crystal	system	functional	remark	result
amorphous mixed oxide of indium, gallium and zinc in the atomic proportions 2:3:1	In atom (bonded to 5 O and 1 H; to 6 O without the defect; 2.27 Å from the defect) at an O vacancy holding one H (charge -1; as H on metal; the missing O was bonded to 2 In and 2 Ga; nearest metals Ga at 1.8 Å, In at 2.4 Å, Ga at 2.5 Å, In at 3.1 Å and In at 3.3 Å)	HSE06 on r2SCAN geometries	such values missed their lab check, which had only other elements; a learned potential made the glass; it may ionize in a larger cell; metals trap two of the electrons, and in HSE06 such forms are almost never as stable as charge +1	nuclear quadrupole interaction constant C_Q(¹¹⁵In) 132 MHz
SnO2 (P42/mnm) doped on the O site at an atomic ratio I/(I + O) = 1.04% (5.7×10²⁰ cm⁻³)	neutral dopant superlattice, lattice fixed at the undoped r2SCAN value, C_s site, without SOC	LAK on r2SCAN geometries	not checked against measurements; another form is close in energy, and other methods may prefer it	computed ⟨E⟩ − E_v of the impurity band in the bandgap 0.21 eV; computed in-gap impurity band minimum (energy above the VBM) 0.19 eV; computed top of the impurity band in the band gap, measured from the valence band maximum 0.24 eV; in-gap impurity band (IB) occupancy 100 %; I site-projected character of the impurity band (IB) within the bandgap 34 %; percentage of the dopant-induced band in the gap residing on the atoms next to iodine 2 %
solid W(C11H19N2)2(NtBu)O (C11H19N2 has SMILES CC(C)(C)c1cc(C(C)(C)C)[n-]n1)	molecular crystal, P-1 symmetry, primitive-cell Z = 2, hypothetical structure with the Mo analogue as template	PBE0-D4//rev-vdW-DF2	the same calculation in rev-vdW-DF2 missed its lab check on differences between like compounds	E_sub (no ZPE or thermal corrections) 135.7 kJ/mol; latent heat of sublimation at 298 K, estimated by subtracting 2RT from the static energy 130.8 kJ/mol; D4 contribution to ΔE_sub (static) 165.7 kJ/mol
c-BAs	Mo substituting for B, neutral charge state, 1 unpaired electron, defect concentration 1 × 10²⁰ cm⁻³, T = 300 K, RTA	HSE06 (partly with r2SCAN force constants) + T-matrix and Boltzmann transport	the same calculation in r2SCAN missed its lab check; leaves out scattering by the defect's spin or reorientation; rough, as its electronic state depends on the k-points	frequency below which phonons contribute 50% of κ_L 3.6 THz; phonon MFP at 50% thermal conductivity accumulation 160 nm
SiO2/Si3N4	N atom (bonded to 3 Si at 1.70 to 1.76 Å; 2.9 Å from the defect's centre; 6.2 Å into the amorphous Si3N4 from the other interface) at an N vacancy (charge 0; spin moment 1 μB; 6.2 Å into the amorphous Si3N4 from the interface) in a stack	PBEsol ΔSCF on HSE06 geometries	atoms' shifts narrowly missed their lab check; one small model of the interface	initial-state contribution to the N 1s core-level shift relative to the same atom without the defect -0.27 eV; N 1s ΔBE, final-state part (with defect minus without, same atom) -0.05 eV
amorphous InGaZnO4 bearing 6.9 OH groups per square nanometer	W atom (in F4W; bonded to 4 F, and to 2 O of the surface) of the adsorbed product of the step O-H* + O-WF5* → (O)2WF4* + HF (earlier: WF6 binds at O-H and loses F as HF), coverage = 0.86/nm2	r2SCAN+rVV10	one small patch, and a learned potential made the glass; the surface is metastable, as it has a lower form; the product may have lower forms	smallest bond length d(W–F) 1.85 Å; longest W–F bond length 1.93 Å; shortest adsorbate–surface W–O distance 1.81 Å; d_max(W–O) to the surface 1.82 Å; perpendicular height above the outermost heavy atom of the adsorbate-free substrate 0.1 Å
unterminated α-Al2O3(0001)	recoil ejection of O from the surface, 50° off-normal (outward) kick at a random open azimuth to the O with 3 O-Al bonds to the surface, height 0.14 Å below the highest atom, 15.08 eV, one trajectory, 1.37 nm² cell, 0 K	r2SCAN molecular dynamics	-	height gained by the oxygen atom after 52.49 fs 3.55 Å; height gained by the oxygen atom after 61.26 fs 4.01 Å; height gained by the oxygen atom after 71.9 fs 4.53 Å
wurtzite-type Zn0.67Mg0.33O(0001) capacitor with V-terminated VN(111) electrodes at zero bias	8 cation planes, ordered alloy with zigzag chains of the minority cation, rock-salt VN strained to the film, single domain, planes counted from the interface the polarization points away from	r2SCAN+rVV10	not checked against measurements; an electrode reconstructed; an interface reacted	mean cation Bader charge q_Bader in cation plane 7 1.03 e; mean cation Bader charge q_Bader in cation plane 8 0.51 e
bare Ir(111)	Ta atom (bonded to 5 F, and to Ir of the surface) of intact adsorbed TaF5, coverage 0.98 per nm²	r2SCAN ΔSCF on r2SCAN+rVV10 geometries	its lab check passed, but had no case like this; its calibration, in a metal, may not carry over; less sure for a transition metal in a compound	Ta 4f7/2 binding energy (referenced to the Fermi level, calibrated to one measured line) 26.13 eV
α-cristobalite SiO2(101) at a hydroxyl coverage of 4.9 nm⁻² (one OH per silanol Si)	reaction O-H* + POCl3 → O-POCl2* + HCl (first ligand exchange), cell area 1.63 nm²	transition-state theory on HSE06-D3(BJ)//r2SCAN+rVV10 with a ωB97M-V cluster correction	r2SCAN+rVV10 missed its lab check on barriers	log10 of the rate constant (s⁻¹) for reaction from the adsorbed state at 300 °C -2.6; log10 of the rate constant (s⁻¹) for reaction from the adsorbed state at 400 °C -0.5
Hf–O bond-breaking reaction in the etching of HfO2 by aqueous HF2⁻ with NH4⁺, modeled by the Hf(OH)3-OHf(OH)3 cluster	pathway with the new ligand coordinating to the metal first, 3 additional explicit waters, preformed etchant complex at 1 mol/L	ωB97M-V/C-PCM//B3LYP-D4	this method missed its lab check; the change with temperature is unreliable; the metal has fewer neighbors than in many solids, so may react far more easily than its film; the metal may hold too few waters; ωB97M-V's barriers on metals are below measured ones; forms with a further bridge, which can be much lower, were left out	decadic logarithm of the Eyring–Polanyi rate per bond in s⁻¹ at 80 °C with the pre-formed etchant complex at 1 mol dm⁻³ 4.7
AlN	Sc substituting for Al paired with Ti substituting for Al, charge -1, spin 1, about Cs symmetry, nucleus: Al with 4 N at 1.86 to 1.90 Å, 2.92 Å from the atom with the most spin, mean of 2 alike	HSE06	the isotropic part lacks core polarization	²⁷Al Fermi contact coupling A_iso 5.56 MHz; ²⁷Al anisotropic hyperfine constant b (A∥ = a + 2b) 0.39 MHz